Simulation summary

With LDA (VWN), we obtain for ZrNb₂N₃ [#71] (-2.4% biaxial strain in the (100) plane) an electronic density of states near the Fermi level (within about 0.2 eV) of 0.401 states/eV per atom.
With PBE, we obtain for CaCu₅ [#191] an electronic density of states near the Fermi level (within about 0.2 eV) of 0.423 states/eV per atom.
Calculations on Tl₂OsCl₃Br₃ [#42] (+3.6% biaxial strain in the (001) plane) with PBE yield an electronic density of states near the Fermi level (within about 0.2 eV) of 0.507 states/eV per atom, a spin polarization P close to the Fermi level of -99.37 % and a largest local magnetic moment (spin contribution) of 1.419 Bohr magnetons.
Calculations on YCd₃ [#225] with PBEsol yield an electronic density of states near the Fermi level (within about 0.2 eV) of 0.325 states/eV per atom, an average Fermi velocity of 8.181 10⁵ m/s, a Hill shear modulus of 26.66 GPa, an E_VRH of 70.87 GPa, a C11 of 87.42 GPa and a C12 of 59.94 GPa.
Calculations on a 2D slab of HfTiSe₂Te₂ with PBEsol yield an electronic density of states near the Fermi level (within about 0.2 eV) of 0.340 states/eV per atom.
Calculations on HfRhGe [P-62m] (at 2 GPa) with AM05 yield an electronic density of states near the Fermi level (within about 0.2 eV) of 0.656 states/eV per atom.
Calculations on SnReS₂Se₂ [#156] with rev-vdW-DF2 yield an electronic density of states near the Fermi level (within about 0.2 eV) of 0.529 states/eV per atom.
With r²SCAN, we obtain for CSi₃ [#160] (+2.4% biaxial strain in the (0001) plane) an electronic density of states near the Fermi level (within about 0.2 eV) of 0.134 states/eV per atom.